[r2SCAN+SOC] SnY₂N(101̄0) (space group P6₃/mmc), film 15.1 angstroms in thickness: density of states within about 0.2 eV of the Fermi level = 0.441 states/eV per atom
[r2SCAN meta-GGA] layered MoLiO₂ (space group R3̄m): density of states within about 0.2 eV of the Fermi level = 0.237 states/eV per atom, mean Fermi velocity = 6.726 10⁵ m/s
[r2SCAN+SOC] Nb₂ZrCN₂(101̄0) (space group P3̄m1), film 10.9 angstroms in thickness: density of states within about 0.2 eV of the Fermi level = 0.327 states/eV per atom
[DFT (PBEsol)] FeNaCs₂H₆(112̄0) (space group P3̄m1), film 6.2 angstroms in thickness: density of states within about 0.2 eV of the Fermi level = 0.602 states/eV per atom, spin polarisation near the Fermi level = -100 %, largest spin moment on one atom = 0.877 μB
[HSE06 hybrid DFT] Y₂SrS₃(112̄0) (space group P3̄m1), film 4.0 angstroms in thickness: density of states within about 0.2 eV of the Fermi level = 0.398 states/eV per atom
[r2SCAN meta-GGA] Ti3CrRu4 (space group P4/mmm), (110) surface, 4.3 Å film (remark: doubtful): density of states within about 0.2 eV of the Fermi level = 0.855 states/eV per atom, spin polarisation near the Fermi level = 38.13 %, largest spin moment on one atom = 3.113 μB
[r2SCAN meta-GGA] Hf₄SiP(101) (space group P4/mcc), film 4.0 angstroms in thickness: density of states within about 0.2 eV of the Fermi level = 0.678 states/eV per atom
[GAM] PdPt₂Si₄(112̄0) (space group R3̄m), film 9.6 angstroms in thickness: density of states within about 0.2 eV of the Fermi level = 0.288 states/eV per atom
[HSE06 hybrid DFT] Pd₈Te, (110) thin film, t ≈ 12 Å, outermost Pd atoms replaced with Ni: density of states within about 0.2 eV of the Fermi level = 0.355 states/eV per atom, spin polarisation near the Fermi level = 2.74 %, largest spin moment on one atom = 1.002 μB
[r2SCAN+rVV10] ZnRhZrMg (space group F4̄3m): density of states within about 0.2 eV of the Fermi level = 0.635 states/eV per atom, mean Fermi velocity = 4.485 10⁵ m/s
[TASK] PtNbS₂Se₂ (space group Pm), free-standing 2D crystal, 2L: density of states within about 0.2 eV of the Fermi level = 0.518 states/eV per atom
[DFT-LDA] Zn₆RhY₂(112̄0) (space group P3̄m1), film 11.1 angstroms in thickness: density of states within about 0.2 eV of the Fermi level = 0.627 states/eV per atom
[v2-sregTM] ReMoS₃Se (space group P2/m), free-standing 2D crystal, 1 monolayer: density of states within about 0.2 eV of the Fermi level = 0.526 states/eV per atom
[MS-PBEl] Sn₄InSr(010) (space group Immm), film 14.0 angstroms in thickness: density of states within about 0.2 eV of the Fermi level = 0.444 states/eV per atom
[r2SCAN+D3(BJ)] CaYIr2Ga (space group Imm2), (010) surface, 8.6 Å film (remark: doubtful): density of states within about 0.2 eV of the Fermi level = 0.469 states/eV per atom
[r2SCAN+rVV10] Cu₂Ni₃Co (space group P4mm): density of states within about 0.2 eV of the Fermi level = 0.940 states/eV per atom, spin polarisation near the Fermi level = -70.32 %, largest spin moment on one atom = 1.983 μB
[DFT (PBEsol)] AuMgBa(101̄0) (space group P6̄2m), film 21.0 angstroms in thickness: density of states within about 0.2 eV of the Fermi level = 0.742 states/eV per atom
[HSE06 hybrid DFT] Al₂MnGe (space group Cmcm): density of states within about 0.2 eV of the Fermi level = 0.272 states/eV per atom, spin polarisation near the Fermi level = -11.19 %, largest spin moment on one atom = 1.895 μB
[HSE06 hybrid DFT] NiMgN(110) (space group P4/mmm), film 8.8 angstroms in thickness: density of states within about 0.2 eV of the Fermi level = 0.157 states/eV per atom, spin polarisation near the Fermi level = -91.63 %, largest spin moment on one atom = 0.861 μB
[DFT (PBEsol)] ZnNi₈Ir₂(100) (space group C2/m), film 12.2 angstroms in thickness: density of states within about 0.2 eV of the Fermi level = 1.561 states/eV per atom, spin polarisation near the Fermi level = -19.57 %, largest spin moment on one atom = 0.772 μB
[HISS] MoNb(311) (space group Fd3̄m), film 7.7 angstroms in thickness: density of states within about 0.2 eV of the Fermi level = 0.754 states/eV per atom
[r2SCAN meta-GGA] Al₈Ir₂W(001) (space group Immm), film 5.5 angstroms in thickness: density of states within about 0.2 eV of the Fermi level = 0.546 states/eV per atom
[DFT (PBEsol)] Au₄VSc (space group P4/mmm): density of states within about 0.2 eV of the Fermi level = 0.490 states/eV per atom, spin polarisation near the Fermi level = 36.21 %, shear modulus (Hill average) = 52.48 GPa, Young's modulus (Hill average) = 141.6 GPa, elastic constant C11 = 179.0 GPa, elastic constant C12 = 159.4 GPa
[HSE06 hybrid DFT] SnRh₄Sc₅ (space group P4/mmm): density of states within about 0.2 eV of the Fermi level = 0.225 states/eV per atom